C<sub>2</sub>H<sub>2</sub>(ads) on Zn-precovered Rh(111) with an Zn areal density of 15.9 × 10^14 cm⁻², 1.01 nm² cell
functional: rev-vdW-DF2
d<sub>min</sub>(C–Zn), adsorbate C to surface Zn: 2.02 angstrom
C-H bond length of the adsorbed species: 1.10 angstrom
C-C bond length of the adsorbed species: 1.37 angstrom

CO adsorbed on the hydroxylated (0001) surface of wurtzite ZnO with 5.6 bridging OH per nm², coverage 0.92 per nm², intact
functional: r2SCAN+rVV10
remark: the slab has an unscreened polarization field; a bond of the surface opens
d<sub>min</sub>(C_ads-Zn_surf): 2.08 angstrom
d<sub>min</sub>(O_ads-Zn_surf): 2.07 angstrom
d<sub>min</sub>(C_ads-O_surf): 1.30 angstrom
shortest O-H···O hydrogen bond length, from surface H to acceptor O: 2.06 angstrom
largest change in carbon-oxygen bond length on adsorption: 0.139 angstrom

GaEt3 adsorbed on bare amorphous InGaZnO4, coverage 0.86 per nm², intact
functional: r2SCAN+rVV10
remark: partly dissociated, with a bond stretched by over 18%; one small patch, and a learned potential made the glass; at best metastable, as a reacted form is lower in r2SCAN+rVV10
d<sub>min</sub>(C_ads-Zn_surf): 2.05 angstrom
d<sub>min</sub>(Ga_ads-O_surf): 1.94 angstrom
largest change in gallium-carbon bond length on adsorption: 0.529 angstrom
largest change in carbon-hydrogen bond length on adsorption: 0.016 angstrom
largest change in carbon-carbon bond length on adsorption: 0.010 angstrom